At the the study of a defect (r2SCAN, against HSE06's band edges) level, N at an interstitial site in Sr$_{3}$Ga$_{4}$O$_{9}$ in P$\bar{1}$, triclinic shows a mid-gap defect formation energy in the most favourable chemical-potential limit of 4.17 eV and a midgap interstitial formation energy E$_{form}$ relative to the elemental phase of 3.14 eV. At the RPBE level, the (11$\bar{2}$) facet of Ni$_{7}$Ir$_{3}$ in C2/m, monoclinic (remark: on (11−2), next to Ir and Ni) shows a dissociative chemisorption energy of H$_{2}$O with fragments on neighbouring sites at the RPBE level of 0.01 eV. At the r2SCAN meta-GGA level, the (20$\bar{2}$1) facet of ScCrC$_{2}$ in P6$_{3}$/mmc, hexagonal shows a surface energy σ of 2.2 J m⁻². According to r2SCAN meta-GGA, the (001) facet of LiHf$_{2}$N$_{3}$ in Cmcm, orthorhombic has a surface energy σ of 1.2 J m⁻². According to r2SCAN meta-GGA, BaPd$_{2}$Au$_{3}$ in P6/mmm, hexagonal (remark: +1.01 eV on another face) has a difference in adsorption energies (H minus S) at the r²SCAN level of 1.34 eV. At the r2SCAN meta-GGA level, the (310) facet of Zr$_{7}$Pt$_{10}$ in Cmce, orthorhombic shows a WF of 4.0 eV. At the RPBE level, Sc$_{3}$Cu$_{2}$Ga in P4/mmm, tetragonal (slab: large) shows a RPBE adsorption energy of Cl of -2.33 eV, an E$_{ads}$ of OH (RPBE) of -1.97 eV and a Cl adsorption energy minus OH adsorption energy (RPBE) of -0.36 eV. According to r2SCAN meta-GGA, H at an interstitial site in Nb$_{5}$Ge in Cmmm, orthorhombic has a change in total magnetic moment of the cell on adding one H atom of 0.00 μB.